Computed values

r2SCAN meta-GGA predicts that the (01-12) face of PbTi2SnO6 (R3m) has a surface energy σ of 0.64 J/m².